Computed values

## amorphous SiO2 with 4.1 OH per nm², reaction O-[C6H15Si]* + HfCp(NMe2)3 → O-Hf(C5H5)(NMe2)2* + [C6H15Si]NMe2 (HfCp(NMe2)3 = (cyclopentadienyl)tris(dimethylamido)hafnium) at a full inhibitor layer of butyl(dimethylamino)dimethylsilane (bound by SiMe2(nBu)(NMe2) + H* → SiC6H15* + C2H7N; 2.1 per nm²), 1.45 nm² cell
HSE06-D3(BJ)//r2SCAN+rVV10 results
remark: not checked against measurements; a higher saddle may lie on the way; from a constrained structure, not a true saddle; one patch of a glass that a learned potential made; the slab has a lower form
TS energy relative to separated reactants: 2.33 eV
ΔE‡ (from the adsorbed state): 3.16 eV

## amorphous Ta2O5 film surface with an areal OH density of 4.7/nm², reaction [C4H9S]* + Ru(tmm)(CO)3 → [C4H9S]Ru(tmm)(CO)2* + CO (Ru(tmm)(CO)3 = tricarbonyl(trimethylenemethane)ruthenium) at a full inhibitor layer of butanethiol (bound by BuSH + OH* → C4H9S* + H2O; 3.1 per nm²), 1.27 nm² of surface per supercell
r2SCAN+rVV10 results
remark: not checked against measurements; an unconfirmed saddle; one patch of a glass that a learned potential made; the slab has a lower form
TS energy relative to separated reactants: 1.23 eV
ΔE‡ (from the adsorbed state): 1.93 eV